an optimally tuned hybrid with spin-orbit coupling run on tetragonal KLiAgSbSe4 (I-4) finished: computed energy gap = 2.1 eV